Computed values

A Zn atom (neighbours O at 1.92, 1.99 and 2.06 Å; H at 1.66 Å; nearest metal Zn at 3.21 Å; 1.66 Å from the defect) at an O vacancy holding one H (charge -1; as H on metal; the missing O was bonded to 1 In, 1 Ga and 2 Zn; nearest metals Zn at 1.9 Å, Ga at 1.9 Å, In at 2.3 Å, Zn at 2.4 Å and Ga at 3.5 Å) in reduced-density amorphous InGaZnO4 (ρ = 5.53 g cm⁻³) was studied in r2SCAN (remark: not checked against measurements; a learned potential made the glass; it may ionize in a larger cell; metals trap two of the electrons, and in HSE06 such forms are almost never as stable as charge +1; without the cell's charged background, about 0.2 eV higher per unit of positive charge; with the core hole its sign may differ), where its initial-state Zn 1s core-level shift (CLS) from the mean Zn binding energy in the defect-free film equals 0.30 eV and its defect-induced initial-state shift in the Zn 1s binding energy of the same atom equals 0.13 eV.
A Zn atom (bonded to 4 O; 3.70 Å from the defect) at an O vacancy (charge 0; the missing O was bonded to 4 Zn; nearest metals Zn at 1.5 Å, Zn at 1.8 Å, Zn at 1.9 Å, Zn at 3.2 Å and Zn at 3.3 Å) in amorphous indium gallium zinc oxide with an atomic ratio of In:Ga:Zn = 1:1:4 was studied in r2SCAN (remark: not checked against measurements; a learned potential made the glass; with the core hole its sign may differ), where its initial-state Zn 1s core-level shift (CLS) from the mean Zn binding energy in the defect-free film equals -0.38 eV and its defect-induced initial-state shift in the Zn 1s binding energy of the same atom equals -0.18 eV.